Simulation summary

compound; space group; system; method; remark; ω_max(Γ) [1/cm]
Cd₅Hg₂S₆Se; Imm2; under uniaxial strain of -2% in the [100] direction; Stillinger-Weber (force field); without LO-TO splitting; 382